* a-In–Ga–Zn–O with cation ratio In:Ga:Zn = 1:2:1, O atom (bonded to 3 Ga; 3.50 Å from the defect) at interstitial H (charge +1; as a hydroxyl; nearest metals Ga at 2.4 Å, Ga at 2.8 Å, Ga at 2.8 Å, Zn at 2.8 Å and Ga at 2.9 Å): LAK on r2SCAN geometries (remark: such values missed their lab check; a learned potential made the glass; includes a lasting rearrangement of the glass) ¹⁷O quadrupolar coupling constant C_Q 4.25 MHz
* monoclinic hafnium oxide, tin-scandium pair (Sn_Hf–Sc_Hf), charge 0, spin 1/2, about C1 symmetry, nucleus: Sn with 7 O at 2.03 to 2.42 Å, part of the defect, 5.83 Å from the atom with the most spin: PBEsol on HSE06 geometries (remark: the isotropic part lacks core polarization) isotropic component of the tin-119 hyperfine tensor 11.4 MHz, anisotropic ¹¹⁹Sn hyperfine coupling constant b (A∥ = a + 2b) -0.13 MHz
* HfSiO4 (hafnium silicate) (I4_1/amd, No. 141), hydrogen-lanthanum pair (H_i–La_Hf), charge +1, spin 1/2, about C1 symmetry, nucleus: O with 1 Si at 1.66 Å and 2 Hf at 2.19 to 2.30 Å, 2.24 Å from the atom with the most spin: DD-PBE0 on HSE06 geometries (remark: the defect's images may have set the spin's place; the sign means little, as η is near 1) ¹⁷O CQ 4.32 MHz
* amorphous SiO2 with 4.1 OH per nm², N atom (in a molecule with no bond to the surface; bonded to 2 C and Zr; one of 3 alike) of intact adsorbed ZrCp(NMe2)3, coverage 0.69 per nm²: HSE06 ΔSCF on r2SCAN+rVV10 geometries (remark: not checked against measurements; one small patch, and a learned potential made the glass; the surface is metastable, as it has a lower form; at best metastable, as a reacted form is lower) ΔEB(N 1s) referenced to the mean of 3 N atoms bonded to 2 C and Zr in gas-phase CpZr(NMe2)3 0.65 eV
* cubic scandium oxide (Ia-3, No. 206), substitutional aluminum impurity at the scandium site (Al_Sc), 6-fold O-coordinated Sc site, mean distance 2.12 Å, total magnetic moment 1 μB for q = +1 and 0 μB for q = 0, metastable configuration for q = 0: HSE06 (remark: such energies were too low in their lab check) Eem^vert (e⁻ capture, initial q = +1) 3.58 eV, vertical valence-band-to-defect transition energy, initial charge +1 2.12 eV
* amorphous In-Ga-O with In:Ga = 1:2, O atom (bonded to 1 In and 2 Ga at 1.85 to 2.22 Å), non-defective cell, melt-quench realization 4: LAK on r2SCAN geometries (remark: such values missed their lab check; a learned potential made the glass) ¹⁷O quadrupolar coupling constant C_Q 5.34 MHz
* adlayer of ZrCp on Al-terminated D023-ZrAl3(110), surface cell area 1.47 nm²: rev-vdW-DF2 (remark: not checked against measurements) adlayer formation energy per adsorbate at 0.7/nm², with bulk Zr, gaseous CH4 and gaseous H2 as reference states 3.45 eV, adlayer formation energy per adsorbate at 1.4/nm², with bulk Zr, gaseous CH4 and gaseous H2 as reference states 3.44 eV, adlayer formation energy per adsorbate at 2.0/nm², with bulk Zr, gaseous CH4 and gaseous H2 as reference states 3.46 eV, adlayer formation energy per adsorbate at 2.7/nm², with bulk Zr, gaseous CH4 and gaseous H2 as reference states 3.55 eV, adlayer formation energy per adsorbate at 3.4/nm², with bulk Zr, gaseous CH4 and gaseous H2 as reference states 3.79 eV, adlayer formation energy per adsorbate at 4.1/nm², with bulk Zr, gaseous CH4 and gaseous H2 as reference states 4.02 eV
* shorted metal-ferroelectric-metal structure of Pca2_1 Hf0.5Zr0.5O2(001) with Mo(110) as top and bottom electrodes, 8 cation planes thick, ordered alloy, bcc Mo strained to fit the film, abrupt single-domain model, polarization counted from cubic fluorite, with Ta in place of the metal of the electrode's first plane at its top interface, at the top electrode: TASK on r2SCAN+rVV10 geometries (remark: the same calculation in r2SCAN+rVV10 missed its lab check; includes any change in the interface's bonding) change in the interfacial barrier EC − EF on ferroelectric switching (P away from minus toward the electrode) 0.10 eV
* diamond cubic silicon, nickel-zinc pair (Ni_i–Zn_Si), charge -1, spin 1/2, about Cs symmetry, nucleus: Zn with 4 Si at 2.31 to 2.52 Å and 1 Ni at 2.38 Å, part of the defect, 2.38 Å from the atom with the most spin: DD-PBE0 on HSE06 geometries ⁶⁷Zn quadrupolar coupling constant CQ 33.7 MHz, N↑ − N↓ in the atom's Voronoi cell 0.093 electrons
* a-In–Ga–Zn–O with cation ratio In:Ga:Zn = 1:4:1, H atom (neighbours Ga at 1.62 Å (which has 3 O), Zn at 1.76 Å (4 O); nearest O at 2.64 and 2.64 Å) at an O vacancy holding one H (charge +1; as H on metal; the missing O was bonded to 1 In, 2 Ga and 1 Zn; nearest metals Ga at 1.8 Å, Zn at 2.1 Å, Ga at 2.3 Å, In at 2.4 Å and Ga at 3.5 Å): r²SCAN (remark: such values missed their lab check, which had only other elements; a learned potential made the glass) electric quadrupole coupling constant C_Q of the ²H nucleus 0.075 MHz, η (EFG) 0.28
* (100)-(2×1) Si0.5Ge0.5 with one Cl on each dimer atom, etch step (*Ge)(*GeCl)(*Si)SiCl + H(g) → Si-H-Ge, with the radical bridging the two atoms whose bond has parted (H• breaking the Si-Ge back bond, from the Si side), 1.22 nm² surface cell: RPBE//r2SCAN+rVV10 (remark: not checked against measurements; a structure isn't fully relaxed; its electronic state is in doubt; one random arrangement of the alloy) reaction energy with the separated reactants as the zero of energy -0.56 eV
* an In vacancy near the interface of Al2O3 on In0.5Ga0.5As(110), 2.6 Å into the In0.5Ga0.5As from interface 2, the lower (110) face of In0.5Ga0.5As against Al2O3, at a site bonded to 4 As: HISS (remark: one site in one model; includes a wider rearrangement of the stack; the carrier is trapped on other atoms nearby; the defect moves or rebonds away from this site; not converged with the cell's size; an unsure charge correction; the same calculation in HSE06 missed its lab check) disproportionation energy U_eff for 2 D^q → D^(q+1) + D^(q−1), q = -1 2.47 eV